Y2SnS (R-3m)
functional: HSE06
calculated electronic band gap: 0.0 eV

YHf2ZrN4 (Imma)
functional: r2SCAN
imaginary part of the dielectric constant due to interband transitions at 0.5 eV: 62
imaginary part of the dielectric constant due to interband transitions at 0.75 eV: 20
imaginary part of the dielectric constant due to interband transitions at 1 eV: 10
imaginary part of the dielectric constant due to interband transitions at 1.25 eV: 5.1
imaginary part of the dielectric constant due to interband transitions at 1.5 eV: 2.8
imaginary part of the dielectric constant due to interband transitions at 2 eV: 1.2

GaAgCaF<sub>6</sub> (P-31c, no. 163)
functional: r2SCAN
B/G ratio: 3.33
longitudinal wave velocity: 4.03 km s⁻¹
transverse wave speed c<sub>T</sub>: 1.86 km s⁻¹
v<sub>m</sub>: 2.10 km s⁻¹
Debye temperature (Θ<sub>D</sub>): 257 K
minimum lattice thermal conductivity: 0.73 W/m-K

Ca3AlP3 (P21/c)
functional: r2SCAN
hole eff. mass (19° from a): 0.40 m_0
m*<sub>h</sub>,b: 1.2 m_0
hole effective mass m<sub>h</sub>* at 19° from the (001) normal: 1.6 m_0

BiY<sub>5</sub>Te<sub>4</sub> (Immm, no. 71)
functional: r²SCAN+rVV10
⟨V<sub>Bader</sub>⟩(Y): 17.3 Å^3
⟨V<sub>Bader</sub>⟩(Bi): 43.2 Å^3
⟨V<sub>Bader</sub>⟩(Te): 40.9 Å^3

Hf<sub>4</sub>GeN<sub>2</sub> (Cmcm, no. 63)
functional: r2SCAN
⟨q<sub>Bader</sub>⟩(Hf): 1.48 e
⟨q<sub>Bader</sub>⟩(Ge): -1.90 e
⟨q<sub>Bader</sub>⟩(N): -2.00 e

MgLiRbSe<sub>2</sub> (C2/m, no. 12)
functional: r²SCAN+rVV10
average electron effective mass: 0.29 m_0

Nb<sub>2</sub>S<sub>3</sub> (P2<sub>1</sub>/m, no. 11)
functional: r2SCAN
resistivity × MFP, worst axis: 213 ×10⁻¹⁶ Ω m²
current spin polarisation P: 15 %

C18H24Cl2N4O2 (P-1)
functional: r²SCAN+rVV10 shifted to the HSE06 gap
589 nm refractive index along an indicatrix axis inclined at 14° to a: 1.58
real part of the refractive index at 589 nm with the electric field 33° off the b axis: 1.85
refractive index (589 nm, 28° from c): 1.98

NiFr<sub>2</sub>P<sub>2</sub> (Cmcm, no. 63)
functional: r²SCAN+rVV10
energy above the convex hull: 0.0 meV per atom
mass density: 6.13 g cm⁻³
formation energy with SOC: -0.554 eV per atom

CoNi4Pd3 (I4/mmm)
functional: r2SCAN
average volume per atom: 12 Å3/atom

AgPt<sub>12</sub>Rh<sub>5</sub> (C2/m, no. 12)
functional: r2SCAN
partial DOS of Rh 4d states at E<sub>F</sub> per eV and Rh atom: 1.61
partial DOS of Pt 5d states at E<sub>F</sub> per eV and Pt atom: 1.02
partial DOS of Ag 4d states at E<sub>F</sub> per eV and Ag atom: 0.21

Al<sub>3</sub>Ir (P6<sub>3</sub>/mmc, no. 194)
functional: r2SCAN
imaginary part of the dielectric constant due to interband transitions at 3 eV: 11
imaginary part of the dielectric constant due to interband transitions at 5 eV: 15

Al<sub>3</sub>PdY<sub>4</sub> (P4/mmm, no. 123)
functional: r2SCAN
ΔH<sub>f</sub>: -0.6 eV per atom

Y2CuAu4Ga3 (P-4m2)
functional: r2SCAN
energy width ΔE of the hyperbolic window: 0.00 eV
mean interband ε″ (800–2500 nm): 36

SmK<sub>3</sub>F<sub>6</sub> (P2<sub>1</sub>/c, no. 14)
functional: r2SCAN
hole effective mass m<sub>h</sub>* at 2° from the (001) normal: 21 m_0
m*<sub>h</sub>,b: 43 m_0